Calculated properties

* wurtzite GaN co-doped with Zn (6.25% of cation sites) and Mo (2.08% of cation sites), stress-free, one quasi-random Ga44Zn3MoN48 cell, single domain: hybrid DFT (HSE06) (remark: not checked against measurements) elastic constant C11 350 GPa, elastic constant C12 131 GPa, elastic constant C13 95 GPa, elastic constant C33 369 GPa, elastic constant C44 94 GPa
* F⁻-induced Si–Si bond scission in the silicon model cluster SiH2(OH)–Si(OH)3 in water, 3 further explicit waters, etchant at 1 mol/L, associative path: LC-ωPBE-D3(BJ)/SMD//B3LYP-D4 (remark: this method missed its lab check) Gibbs energy barrier at 25 °C (largest rise from the reactants or any minimum reached first) 99.5 kJ/mol, log10 of the Eyring rate per bond in s⁻¹ (25 °C, 1 mol/L of etchant) -4.6
* gas-phase dissociation Ru(Me-amd)(CO) → Ru(CO) + Me-amd, Me-amd: N,N'-dimethylacetamidinato: B2GP-PLYP-D3(BJ)//ωB97X-D3(BJ) (remark: not checked against measurements) bond dissociation energy at 0 K 3.63 eV
* gaseous ZrF3(CO), name: carbonyltrifluorozirconium: ωB97M-V//ωB97X-D3(BJ) (remark: not checked against measurements) adiabatic electron affinity 1.59 eV
* extra H atom at an interstitial site near the amorphous SiO2/amorphous InGaZnO4 interface, 6.0 Å into the amorphous SiO2 from interface 2, bonded to 1 O at charge +1, bonded to 1 Si at charge -1: hybrid DFT (HSE06) (remark: one site in one model; one charge is only metastable; its depth differs with its charge; this method missed its lab check; includes rebonding) mass-weighted displacement ΔQ between the charge states (+1/-1) 13.9 amu^½ Å
* amorphous In-Ga-Zn oxide (In:Ga:Zn = 4:1:1), In atom (bonded to 6 O; 3.90 Å from the defect) at an O vacancy holding one H (charge +1; as H on metal; the missing O was bonded to 2 In, 1 Ga and 1 Zn; nearest metals Ga at 2.0 Å, Zn at 2.2 Å, In at 2.4 Å, In at 2.6 Å and In at 2.8 Å): HSE06 on r2SCAN geometries (remark: such values missed their lab check, which had only other elements; a learned potential made the glass) quadrupole coupling C_Q of ¹¹⁵In 196 MHz
* dissociation of ZrCl2Br into ZrCl2 and Br in the gas phase: r2SCAN-D4//ωB97X-D3(BJ) (remark: not checked against measurements) bond dissociation energy at 0 K 4.64 eV
* bare TiN(100), H2 adsorbed on a full inhibitor layer of ethanol (bound by EtOH → C2H5O* + ½ H2; 6.7 per nm²), 1.78 nm² cell, gas at 10 Pa: transition-state theory on optB88-vdW//r2SCAN+rVV10 (remark: r2SCAN+rVV10 missed its lab check on layers' densities and losses) log10 of the equilibrium fractional coverage by the intact molecule, ignoring reactions (250 °C) -11.2